Calculated properties

DFT (LDA) run on Co2CeMgP2 in P-3m1 finished: volume = 14.2 Å³/atom